Compound & Space group & Case & Theory & Remark & Result & experiment \\
\hline
TiSnTaS6 & Cm & neutral Sn interstitial, 27-atom cell & HSE06+D3(BJ) & - & density of states within about 0.4 eV of the Fermi level 0.319 states/eV per atom & - \\
Nb$_4$V$_2$Mo$_3$(10$\bar{1}$0) & P$\bar{3}$m1, #164 & film thickness 11.6 Å & HISS & - & theoretical band gap 0.00 eV & - \\
Ca$_3$SbBr$_3$ & Pm$\bar{3}$m, #221 & substitutional Si impurity at the Sb site (Si$_{Sb}$), substitution level 1/4 & r2SCAN meta-GGA & - & substitution energy 2.76 eV & - \\
SiGe & P-4m2 & Sb substituting for Ge (next to 4 Si), 1 in 32 & HSE06 hybrid DFT & - & theoretical widest gap near the Fermi level 0.867 eV; theoretical gap between filled and empty levels 0.000 eV & Si0.5Ge0.5 (alloy, amorphous): optical gap 1.45 eV (film, hydrogenated a-Si,Ge:H, about 50 at.% Ge, glow discharge, Tauc plot) \\
Sr$_4$TiCoO$_8$ & Cmmm, #65 & neutral interstitial O (O$_{i}$), vs. pure elements, 28 atoms/cell & HSE06 hybrid DFT & - & formation energy 0.97 eV & - \\
SrInP & - & thin film exposing the (100) face, thickness: approx. 7 Å, indexing: ordered cell, substitution: Ba for outermost Sr & DFT (PBEsol) & - & mean distance to the nearest neighbour 2.641 Å; height between the outermost atoms 5.848 Å; distance from a replaced site to the nearest atom of the rest of the film 2.883 Å & - \\
CsK$_3$Mg$_2$Pb$_2$ & Pm, #6 & substitutional Tl impurity at the Pb site (Tl$_{Pb}$) (7-fold site), dopant: Tl, 25% & DFT (PBEsol) & - & density of states within about 0.4 eV of the Fermi level 0.530 states/eV per atom & - \\
copper germanium selenide (Cu$_2$GeSe$_3$) & Cmc2$_1$, #36 & (110) slab, film thickness 11.7 Å & OFR2 & doubtful: it includes the strain energy of another functional's geometry & surface energy 0.37 J/m² & - \\
Tl$_2$WCl$_4$Br$_2$ & C2/m, #12 & - & HSEsol & doubtful: the run may have ended in a false, metastable or unconverged electronic or spin state & theoretical band gap 0.00 eV & - \\
NbRu2Al & Fm-3m & Sn substituting for Al, 1 in 8 & r2SCAN meta-GGA & - & density of states within about 0.4 eV of the Fermi level 0.328 states/eV per atom & - \\
MoCo$_2$(001) & Cmcm, #63 & film thickness 8.2 Å & HSE06 hybrid DFT & doubtful & work function 4.68 eV & - \\
In$_3$Zn$_2$Ga$_{10}$P$_{15}$ & P1, #1 & two dopants in close proximity & HSE06 hybrid DFT & - & theoretical widest gap near the Fermi level 2.155 eV; theoretical gap between filled and empty levels 0.000 eV & - \\
AuAlTe$_2$ & I$\bar{4}$2d, #122 & - & PBE0 & - & volume 29.9 Å³ per atom & - \\
YSc2Hf3CN5 & Cm & - & r2SCAN meta-GGA & - & formation energy -1.96 eV per atom & - \\
SrSnS$_2$ & P2$_1$/m, #11 & - & r2SCAN meta-GGA & - & lowest optical phonon at the zone centre (negative if imaginary) 46.44 cm⁻¹ & - \\
InAlSb$_2$ & R3m, #160 & substitutional Cd impurity at the Al site (Cd$_{Al}$), -1% biaxial strain in the (0001) plane (cubic {111}), 14.3% Cd substitution & DFT (PBEsol) & - & theoretical widest gap near the Fermi level 0.411 eV; theoretical gap between filled and empty levels 0.000 eV & - \\
TbScGe & - & thin film exposing the (001) face, ~8 Å thick, outermost Tb replaced by Lu & HSE06 hybrid DFT & - & work function 2.50 eV & - \\
MgAg$_2$SnTe$_4$ & I$\bar{4}$, #82 & substitutional Ga impurity at the Sn site (Ga$_{Sn}$), substitution level 1/5 & DFT (PBEsol) & - & substitution energy -0.12 eV & - \\
L21 ScNi$_2$Ga & - & - & HSE06 hybrid DFT & - & density of states within about 0.4 eV of the Fermi level 0.459 states/eV per atom & - \\
Ru4Co5 & I4/mmm & - & MS1 & doubtful: it includes the strain energy of another functional's geometry & formation energy 0.07 eV per atom & - \\
V$_2$Se$_3$(010) & P2$_1$/m, #11 & film thickness 9.8 Å & DFT (PBEsol) & - & theoretical band gap 0.00 eV & - \\
ZrNb2C3 & Immm & (010) surface, 6.8 Å film & DFT (PBEsol) & - & surface energy 1.65 J/m² & - \\
YCo$_2$Si$_2$(100) & I4/mmm, #139 & film thickness 5.7 Å & SCAN+rVV10 & doubtful: it includes the strain energy of another functional's geometry & surface energy 2.57 J/m² & - \\
LaIr$_4$B$_4$(001) & P4$_2$/n, #86 & film thickness 4.0 Å & MS0 & - & density of states within about 0.2 eV of the Fermi level 0.394 states/eV per atom & - \\